Calculated properties

In<sub>2</sub>AlCrS<sub>6</sub> in C2/c
functional: DFT-r2SCAN
K<sub>0</sub>: 74 GPa